First-principles data

At the mBEEF level, hexagonal LiCaSn (space group P-6m2) shows an electronic DOS in a window of about ±0.2 eV centered on the Fermi energy of 0.382 states/eV per atom.